{"compound": "β-Br₄Ge", "system": "(001) biaxial strain, ε = +4.5%", "method": "rev-vdW-DF2", "E(ε) − E(0) [meV per atom]": 4.926, "mean in-plane stress σ_∥ (positive = tensile) [GPa]": 0.441}